First-principles data

Q: What does r²SCAN+rVV10 give for the reaction O-H* + Ni(dmap)2 → O-Ni(dmap)* + Hdmap (Ni(dmap)2 = bis(1-dimethylamino-2-propoxo)nickel) on methylated a-SiO<sub>2</sub> slab modeling SiOCH, bearing 2.8 Si-CH<sub>3</sub> groups and 1.4 OH groups per nm² (cell footprint 1.45 nm²) (remark: one patch of a glass that a learned potential made; the slab may have a lower form)?
A: The H-O distance at the transition state (a bond that the reaction forms) is 1.24 Å, the Ni-O distance at the transition state (a bond that the reaction forms) is 2.69 Å, the O-H distance at the transition state (a bond that the reaction breaks) is 1.17 Å, the Ni-O distance at the transition state (a bond that the reaction breaks) is 1.98 Å, the Ni-N distance at the transition state (a bond that the reaction breaks) is 2.08 Å and the lower bound on the transition state's imaginary frequency is 278 cm-1.

Task: estimate the transition-state theory on r²SCAN+rVV10 result for the reaction O-H* + InMe3 → O-InMe2* + CH4 (InMe3 = trimethylindium) at a full inhibitor layer of aniline (bound by aniline + OH* → C6H6N* + H2O; 4.2 per nm²) on a-HfO<sub>2</sub> with a surface OH coverage of 6.7 per nm² (at a gas pressure of 10 Pa, in a 1.19 nm² simulation cell) (remark: not checked against measurements; one patch of a glass that a learned potential made; with estimated vibrations).
Answer: log10 of the net rate per site in s⁻¹, ignoring competing reactions (150 °C) -11.6, log10 of the net rate per site in s⁻¹, ignoring competing reactions (250 °C) -10.0 and log10 of the net rate per site in s⁻¹, ignoring competing reactions (350 °C) -8.9

Task: estimate the transition-state theory on r²SCAN+rVV10 result for the reaction [C3H5O]* + HfCl4 → Cl* + [C3H5O]HfCl3* at a full inhibitor layer of acetone (bound by acetone → C3H5O* + ½ H2; 4.4 per nm²) on bare ruthenium(0001) (at a gas pressure of 10 Pa, in a 1.57 nm² simulation cell) (remark: not checked against measurements; from a constrained structure, not a true saddle; the product can fall back, so it assumes a further step that takes 1 s; the top may be a constrained point on the way into the layer; with estimated vibrations).
Answer: log10 of the net rate per site in s⁻¹, ignoring competing reactions (150 °C) -3.0, log10 of the net rate per site in s⁻¹, ignoring competing reactions (250 °C) -4.9 and log10 of the net rate per site in s⁻¹, ignoring competing reactions (350 °C) -6.2

Q: What does transition-state theory on rev-vdW-DF2//r²SCAN+rVV10 give for the reaction C11H19O2* + H2 → Hthd + H* at a full inhibitor layer of 2,2,6,6-tetramethyl-3,5-heptanedione (enol) (bound by Hthd → C11H19O2* + ½ H2; 1.3 per nm²) on bare tungsten(110) (at a gas pressure of 10 Pa, in a 1.48 nm² simulation cell) (remark: r2SCAN+rVV10 missed its lab check on layers' densities and losses)?
A: The Arrhenius activation energy of the reaction from the adsorbed state (250 °C) is 0.54 eV, the log10 of the rate constant of the reaction from the adsorbed state in s⁻¹ (250 °C) is 4.5, the log10 of the reverse rate constant in s⁻¹ (250 °C) is 10.9, the Arrhenius activation energy of desorption of the gaseous product (250 °C) is 2.41 eV, the log10 of the rate constant of desorption of the gaseous product in s⁻¹ (250 °C) is -2.9 and the log10 of the reaction probability per collision (250 °C) is -21.5.

Task: estimate the transition-state theory on optB88-vdW//r²SCAN+rVV10 result for bis(ethylcyclopentadienyl)ruthenium adsorbed on a full inhibitor layer of phenylphosphonic acid (bound by PhPO3H2 → PC6H6O3* + ½ H2; 4.5 per nm²) on pristine (100) surface of TiN (at a gas pressure of 10 Pa, in a 1.78 nm² simulation cell) (remark: not checked against measurements; its electronic state is in doubt; with estimated vibrations).
Answer: log10 of the equilibrium fractional coverage by the intact molecule, ignoring reactions (250 °C) -5.8

Task: estimate the r²SCAN+rVV10 result for the reaction Ru(dmbd)(CO)3 → C9H9O3Ru* + H* (by C-H scission, on the surface's metal atoms; Ru(dmbd)(CO)3 = tricarbonyl(2,3-dimethylbutadiene)ruthenium) on bare cubic TaN(100), distorted (1.54 nm² cell) (remark: not checked against measurements; a structure isn't fully relaxed; other bonds change too; the ideal slab's distortion is peculiar to this cell).
Answer: reaction energy (from the separated reactants to the adsorbed products) -3.21 eV

Q: What does transition-state theory on optB88-vdW//r²SCAN+rVV10 give for the reaction RuO4 → RuO3* + O* at a full inhibitor layer of butyl(dimethylamino)dimethylsilane (bound by SiMe2(nBu)(NMe2) → SiC8H20N* + ½ H2; 1.3 per nm²) on bare copper(111) (at a gas pressure of 10 Pa, in a 1.48 nm² simulation cell) (remark: not checked against measurements; with estimated vibrations)?
A: The Arrhenius activation energy of the reaction from the adsorbed state (250 °C) is 1.17 eV, the log10 of the rate constant of the reaction from the adsorbed state in s⁻¹ (250 °C) is 1.9, the log10 of the reverse rate constant in s⁻¹ (250 °C) is 12.4 and the log10 of the forward rate per site in s⁻¹, ignoring the reverse reaction (250 °C) is 1.9.

Q: What does r²SCAN+rVV10 give for the reaction [C6H5N]H* + Si(NCO)4 → [C6H5N]Si(NCO)3* + HNCO at a full inhibitor layer of aniline (bound by aniline → C6H6N* + ½ H2; 2.6 per nm²) on bare Mo(110) (1.54 nm² cell) (remark: not checked against measurements)?
A: The reaction energy (from the separated reactants to the adsorbed products) is 0.41 eV and the reaction energy (from the separated reactants to the separated products) is 0.10 eV.

Q: What does optB88-vdW//r²SCAN+rVV10 give for the reaction O-H* + InCp → O-In* + CpH (InCp = (cyclopentadienyl)indium) at a full inhibitor layer of aniline (bound by aniline + OH* → C6H6N* + H2O; 4.5 per nm²) on amorphous Al2O3 with 7.2 OH per nm² (1.11 nm² cell) (remark: not checked against measurements; one patch of a glass that a learned potential made; the slab has a lower form)?
A: The transition-state energy (relative to the separated reactants) is 1.65 eV, the activation barrier (from the adsorbed state) is 2.09 eV, the shift of the transition-state energy by the inhibitor (inhibited less uninhibited surface, each at its best site) is 1.94 eV, the reaction energy (from the separated reactants to the adsorbed products) is -0.03 eV and the reaction energy (from the separated reactants to the separated products) is 0.33 eV.

Task: estimate the r²SCAN+rVV10 result for the reaction N-H* + Ru(EtCp)2 → N-Ru(EtCp)* + EtCpH (Ru(EtCp)2 = bis(ethylcyclopentadienyl)ruthenium) at a full inhibitor layer of pinacolborane (bound by HBpin + H* → BC6H12O2* + H2; 1.7 per nm²) on amorphous Si3N4 with 4.3 NH2 and 4.3 NH per nm² (1.16 nm² cell) (remark: one patch of a glass that a learned potential made; the slab has a lower form).
Answer: reacting H-C distance at the transition state 1.26 Å, reacting Ru-N distance at the transition state 2.15 Å, reacting N-H distance at the transition state 1.47 Å, reacting Ru-C distance at the transition state (shortest of 5) 2.21 Å and reacting Ru-C distance at the transition state (longest of 5) 3.41 Å

Task: estimate the transition-state theory on r²SCAN+rVV10 result for the reaction Ru(EtCp)2 → Ru(EtCp)* + EtCp* (Ru(EtCp)2 = bis(ethylcyclopentadienyl)ruthenium) at a full inhibitor layer of (dimethylamino)trimethylsilane (bound by SiMe3(NMe2) → SiC5H14N* + ½ H2; 1.9 per nm²) on bare iridium(111) (at a gas pressure of 10 Pa, in a 1.59 nm² simulation cell) (remark: not checked against measurements; a higher saddle may lie on the way; from a constrained structure, not a true saddle; the inhibitors move aside, over an unknown barrier; the product can fall back, so it assumes a further step that takes 1 s; the top may be a constrained point on the way into the layer; with estimated vibrations).
Answer: log10 of the net rate per site in s⁻¹, ignoring competing reactions (150 °C) -32.2, log10 of the net rate per site in s⁻¹, ignoring competing reactions (250 °C) -28.9 and log10 of the net rate per site in s⁻¹, ignoring competing reactions (350 °C) -26.6

Q: What does transition-state theory on HSE06-D3(BJ)//r²SCAN+rVV10 give for the reaction MoH(MeCp)(CO)(NO)* + H2 → MoH2(CO)(NO)* + MeCpH on Si(100)-(2×1), with one H on each dimer atom, carrying the product of Mo(MeCp)(CO)2(NO) → Mo(MeCp)(CO)(NO)* + CO (at a gas pressure of 10 Pa, in a 1.18 nm² simulation cell) (remark: not checked against measurements; a lower path may exist; other bonds change too; the product can fall back, so it assumes a further step that takes 1 s)?
A: The log10 of the net rate per site in s⁻¹, ignoring competing reactions (150 °C) is -28.4, the log10 of the net rate per site in s⁻¹, ignoring competing reactions (250 °C) is -21.7, the log10 of the net rate per site in s⁻¹, ignoring competing reactions (350 °C) is -17.1 and the log10 of the net rate per site in s⁻¹, ignoring competing reactions (450 °C) is -13.7.

Q: What does optB88-vdW//r²SCAN+rVV10 give for the reaction Hf(MeCp)2Me2 → Hf(MeCp)2Me* + Me* (Hf(MeCp)2Me2 = dimethylbis(methylcyclopentadienyl)hafnium) on amorphous RuO<sub>2</sub> film on Ru(0001) bearing 3.8 OH/nm² (model of the native oxide on Ru) (cell footprint 1.57 nm²) (remark: not checked against measurements; its electronic state is in doubt; one patch of a glass that a learned potential made)?
A: The reaction energy (from the separated reactants to the adsorbed products) is -2.63 eV.

Task: estimate the HSE06-D3(BJ)//r²SCAN+rVV10 result for the reaction Ge-H* + AsH3 → Ge-AsH2* + H2 on Ge(100) (2×1) reconstructed surface with every dimer atom capped by one H (cell footprint 1.28 nm²) (remark: not checked against measurements).
Answer: reaction energy (from the separated reactants to the adsorbed products) -0.68 eV, reaction energy (from the separated reactants to the separated products) -0.61 eV and desorption energy of the gaseous product 0.07 eV